First-principles data

[PBE] Tl2ZnI4 [P2_1, monoclinic]: theoretical min. direct gap = 3.04 eV
[r²SCANh] LiNbO3-type magnesium metastannate: theoretical min. direct gap = 4.27 eV, calculated density = 5.76 g/cm³, energy relative to the most stable decomposition products = 6 meV atom⁻¹
[r²SCAN+rVV10] NaTiCl4 [Cmcm]: calculated density = 2.53 g/cm³, cohesion energy = 3.85 eV atom⁻¹
[PBE] Zr3Fe [Cmcm, orthorhombic]: calculated density = 6.85 g/cm³, energy relative to the most stable decomposition products = -15 meV atom⁻¹, cohesion energy = 6.00 eV atom⁻¹, electronic DOS g(EF) = 1.10 per eV per atom
[r²SCAN+rVV10] MgZn2As2 [P-3m1, trigonal]: average volume per atom = 18.8 Å3/atom
[r²SCAN+rVV10] HfZrO2S2 [R3m]: average volume per atom = 16.6 Å3/atom
[r²SCAN+D4] Hg3ZnCl4 [P-1]: average volume per atom = 26.3 Å3/atom
[r²SCAN+rVV10] aluminum hydroxide [R-3c, rhombohedral]: formation energy from the elements = -1.84 eV atom⁻¹; vs measured: Al(OH)3 (phase not stated): formation enthalpy -1282 kJ/mol
[DD-r²SCANH] Be(BF4)F [P212121]: theoretical energy gap = 15.54 eV
[HSE06] sodium ozonide [Imm2, orthorhombic]: theoretical energy gap = 3.36 eV
[r²SCAN+U] SrBiCrTcO6 [R3, rhombohedral]: largest site-resolved magnetic moment = 2.34 Bohr magnetons, saturation magnetisation μ_0M_s = 0.00 T, energy of the lowest non-ferromagnetic order relative to the ferromagnetic state = -91 meV per magnetic atom
[r2SCAN] MnRh3C [Pm-3m, cubic]: calculated density = 9.55 g/cm³, cohesion energy = 5.56 eV atom⁻¹, electronic DOS g(EF) = 0.402 per eV per atom